Computed values

With HSE06 hybrid DFT, we obtain for Ti on Hf's site next to interstitial H in monoclinic HfO2 [P21/c] (net spin 0 μB at charge +1 and 1 μB at charge 0, in a metastable form at charge +1) (remark: such values missed their lab check) a reorganization energy in charge state +1, from the optimized geometry of charge state 0 of 1.02 eV, a Huang–Rhys factor S for relaxation in charge state +1 from the geometry of charge state 0 of 19, an effective vibrational energy ħΩ of the charge +1 state along the +1/0 configuration coordinate of 47 meV, a reorganization energy in charge state 0, from the optimized geometry of charge state +1 of 1.06 eV, a Huang–Rhys factor S for relaxation in charge state 0 from the geometry of charge state +1 of 21 and an effective vibrational energy ħΩ of the charge 0 state along the +1/0 configuration coordinate of 45 meV.
With r2SCAN+rVV10, we obtain for the band of the rock of GeH2 bonded to Ge and Si (mixed with the rock of GeH3 bonded to Ge; one mode per cell) at the reacting site after the step Ge2H6(g) → Ge2H5* + H* (at two bonded surface atoms (bare Si and bare Si)) on Si(110) surface with all other sites capped by H (1.3 nm² cell) (remark: the product may have lower forms; less sure, as it couples to atoms that were held) a weight of the assigned motion in the band of 63 %.